Computed values

1. Mn3FeO8 (space group P63mc): r²SCAN + SOC magnetic anisotropy constant K -0.20 MJ/m³, E_MAE -0.039 meV per magnetic atom
2. V6Mn5Co (space group Immm): r²SCAN + SOC magnetic anisotropy constant K 0.021 MJ/m³, E_MAE 0.0016 meV per magnetic atom
3. Hf6MnSb2 (space group P-62m): r²SCAN + SOC magnetic anisotropy constant K 2.08 MJ/m³, E_MAE 2.4 meV per magnetic atom
4. Co2PdTa (space group P4/mmm): r²SCAN + SOC magnetic anisotropy constant K 0.34 MJ/m³, E_MAE 0.055 meV per magnetic atom
5. L10 FeNi: r²SCAN + SOC magnetic anisotropy constant K 0.13 MJ/m³, E_MAE 0.0094 meV per magnetic atom, anisotropy field 0.18 T, magnetic hardness parameter κ 0.22, upper bound on (BH)_max 243 kJ/m³; vs measured: FeNi (L1_0, P4/mmm): magnetic anisotropy constant 1.3 MJ/m³ (298 K)
6. Ni2RhPd (space group P4/mmm): r²SCAN + SOC magnetic anisotropy constant K 1.54 MJ/m³, E_MAE 0.16 meV per magnetic atom, anisotropy field 5.5 T, magnetic hardness parameter κ 1.96, upper bound on (BH)_max 100 kJ/m³
7. MgNi14Y3 (space group R3m): r²SCAN + SOC magnetic anisotropy constant K -0.047 MJ/m³, E_MAE -0.0051 meV per magnetic atom
8. ScFe2In (space group Pmma): r²SCAN + SOC magnetic anisotropy constant K 0.89 MJ/m³, E_MAE 0.19 meV per magnetic atom